[TASK] C on O's site with added H near the interface of amorphous Al2O3 on β-Ga2O3(-201), 3.4 Å into the β-Ga2O3 from interface 1 (remark: one site in one model; a metastable level in HSE06; the same calculation in HSE06 missed its lab check): ε(+2/+1) above the β-Ga2O3 valence band maximum = 1.31 eV, ε(+1/0) above the β-Ga2O3 valence band maximum = 1.87 eV, ε(0/-1) above the β-Ga2O3 valence band maximum = 1.97 eV